At the HSE06 level, LiSbS<sub>2</sub> (space group R-3m) shows a calculated direct band gap of 1.51 eV.
According to r²SCAN, Nb<sub>2</sub>Si (space group I4/mcm) has a formation energy from the elements of -0.63 eV atom⁻¹.
At the r2SCAN+rVV10, harmonic level, GaSCl (space group Pnma) shows a minimum optical phonon frequency at q = 0 (r2SCAN, imaginary given as negative) of -19 cm⁻¹, a max. phonon frequency at q = 0 (r2SCAN, without NAC) of 431 cm⁻¹, a lowest phonon frequency at cell-doubling wave vectors from r2SCAN (negative values denote imaginary modes) of -14 cm⁻¹, a r2SCAN imaginary soft-mode frequency (most negative value, 0 if none) of -19 cm⁻¹ and a highest lattice vibrational frequency from the r2SCAN meta-GGA of 443 cm⁻¹.
According to r2SCAN+rVV10, BaCaNCl (space group R3m) has a density ρ of 4.18 g/cm3, a decomposition energy (negative if stable) of 42 meV/atom and a cohesive energy of the solid of 4.37 eV atom⁻¹.
According to r2SCAN+rVV10, from the optical spectrum, KSrTa<sub>2</sub>O<sub>6</sub> (space group P4/mmm) has a ħω_p (Drude) of 3.96 eV.
At the r2SCAN, of the electrons alone, at long wavelengths level, TiGeO<sub>4</sub> (space group P2<sub>1</sub>/c) shows an optical index n of 2.358 and a Δn of 0.162.
According to r2SCAN+rVV10, TcP<sub>2</sub> (space group Pnnm) has a calculated energy band gap of 0.00 eV.
According to HSE06, KSbBr4 (space group Pnna) has a calculated energy band gap of 3.61 eV.